DFT results

Formula  Symmetry  Case  Method  Smallest ħω of the three localized S modes in a rigid host lattice [meV]  S vibrational energy ħω (middle of three modes, frozen host lattice) [meV]  Highest of the three localised-mode energies of sulfur (frozen host) [meV]
titanium disilicide  Fddd  S interstitial defect (S_i), minimum-energy configuration, S_Si plus kicked-out Si, S coordination 5 Ti + 4 Si, off-lattice host Si  r²SCAN  29  29  35